Simulation summary

Formula; Space group; Case; Method; Remark; Result
cubic calcium difluoride; -; -1.5% strain applied along the [110] axis; PET-OMat-S (machine-learned potential); -; "strain-induced change in total energy 0.912 meV/atom; uniaxial normal stress (compression negative) -1.394 GPa"
LaAuSn; P63mc; +2% biaxial strain in the (0001) plane, other dimensions held; DFT-r2SCAN; -; "strain-induced change in total energy 12.97 meV/atom; average in-plane stress (tensile positive) 3.699 GPa"
SrPdSb; P-6m2; +3% uniaxial strain along [1-100], other dimensions held; DFT-HSE06; doubtful; strain-induced change in total energy 7.782 meV/atom
B3 magnesium selenide; -; +1.2% (111) biaxial strain; PBEsol+D3(BJ); -; "strain-induced change in total energy 1.838 meV/atom; average in-plane stress (tensile positive) 0.983 GPa"
Zn2Cd2S3Se; No. 35; under uniaxial strain of +3.6% in the [010] direction, other dimensions fixed; DFT-r2SCAN; -; "strain-induced change in total energy 9.327 meV/atom; uniaxial normal stress (compression negative) 3.501 GPa"
PbTl2HgCl4; No. 12; -1% (100) biaxial strain; r²SCAN+SOC; -; "strain-induced change in total energy 0.477 meV/atom; average in-plane stress (tensile positive) -0.248 GPa"
WSTe; No. 160; -1% (0001) biaxial strain; r²SCAN+D3(BJ); -; "strain-induced change in total energy 3.102 meV/atom; average in-plane stress (tensile positive) -2.301 GPa"
PtHf2Se3Te3; No. 8; -1% strain applied along the [010] axis; r²SCAN+D3(BJ); -; "strain-induced change in total energy 0.862 meV/atom; uniaxial normal stress (compression negative) -1.032 GPa"
wolframite-type ScNbO4; P2/c; +2% uniaxial strain along [001]; BLYP; -; "strain-induced change in total energy 2.911 meV/atom; uniaxial normal stress (compression negative) 3.999 GPa"
Be2FrBO3F2; No. 155; +2% (0001) biaxial strain; PET-MAD-S 1.6+D3(BJ) (machine-learned potential); -; "strain-induced change in total energy 7.174 meV/atom; average in-plane stress (tensile positive) 4.051 GPa"
hexagonal close-packed elemental magnesium; -; -3.6% strain applied along the [11-20] axis; CHGNet 0.3.0 (machine-learned potential); -; "strain-induced change in total energy 2.633 meV/atom; uniaxial normal stress (compression negative) -1.040 GPa"
Bi2ZnCaBa; No. 36; +0.5% (001) biaxial strain; vdW-DF3-opt2; -; "strain-induced change in total energy 0.199 meV/atom; average in-plane stress (tensile positive) 0.437 GPa"
Pb2CsF5; No. 139; +1.6% strain applied along the [100] axis; PET-MAD-S 1.6+D3(BJ) (machine-learned potential); -; "strain-induced change in total energy 1.028 meV/atom; uniaxial normal stress (compression negative) 1.100 GPa"
SnGaKS4; No. 82; +1.5% biaxial (001) strain at constant perpendicular cell length; TM; -; "strain-induced change in total energy 1.721 meV/atom; average in-plane stress (tensile positive) 0.826 GPa"
Li3Sb; Fm-3m; +2.4% shear strain between [110] and [001]; SevenNet-0 (machine-learned potential); -; "strain-induced change in total energy 0.900 meV/atom; stress in shear 0.685 GPa"
GaAl2B2P5; No. 8; +3% strain applied along the [010] axis; DFT-PBEsol; -; "strain-induced change in total energy 7.571 meV/atom; uniaxial normal stress (compression negative) 4.814 GPa"